- CdBi2 in Pnnm: G0W0 from r2SCAN lifetime of electrons at 2 eV by G0W0 9.1 fs, inelastic mean free path of electrons at 2 eV by G0W0 7.1 nm, inelastic mean free path of electrons at 5 eV by G0W0 1.7 nm, lifetime of holes at 2 eV by G0W0 6.5 fs, inelastic mean free path of holes at 2 eV by G0W0 4.6 nm
- MgPt5Be4 in P4/mmm: G0W0 from r2SCAN lifetime of electrons at 2 eV by G0W0 12.2 fs, inelastic mean free path of electrons at 2 eV by G0W0 12.8 nm, inelastic mean free path of electrons at 5 eV by G0W0 2.5 nm, lifetime of holes at 2 eV by G0W0 18.6 fs, inelastic mean free path of holes at 2 eV by G0W0 8.83 nm